zinc antimonide ZnSb$_{2}$ [I4$_{1}$22]; DFT-HSE06; computed band gap: 0.00 eV
gadolinium tungsten oxide Gd$_{2}$WO$_{6}$ [P2$_{1}$2$_{1}$2$_{1}$]; derived from displacements and Berry phases for the dielectric response (r2SCAN+U); lowest polar vibration: 89 cm⁻¹
Ba3In2P4 [C2/c]; DFT-HSE06; net moment: 0.00 μB per atom
CaTe [F-43m], temperature: 300; DFT-HSE06; lattice thermal conductivity along c at 300 K by the Boltzmann equation in HSE06: 4.40 W/(m K)
GdVO4 [I41/a], (123) surface; DFT-r2SCAN; surface energy: 1.05 J/m²
Gd(CN2)F [Cmcm]; DFT-HSE06; computed least direct gap: 4.03 eV
iron titanium silicide Fe$_{2}$TiSi [Fm$\bar{3}$m]; DFT-r2SCAN; density: 6.94 g/cm³; energy above competing phases: -36 meV/atom; cohesive energy: 5.19 eV/atom
LaO$_{4}$Y [Cm]; Boltzmann equation in r2SCAN; share of the lattice thermal conductivity that is tunnelling between modes at 300 K by the Boltzmann equation in r2SCAN: 2.13 %; ratio of the best direction's lattice thermal conductivity to the worst's at 300 K by the Boltzmann equation in r2SCAN: 1.36; lattice thermal conductivity in its worst direction at 300 K by the Boltzmann equation in r2SCAN: 6.88 W/(m K); mean width of the phonons, as a share of their frequency, at 300 K by the Boltzmann equation in r2SCAN: 1.91 %; mean lattice thermal conductivity in r2SCAN at 300 K: 8.47 W/(m K)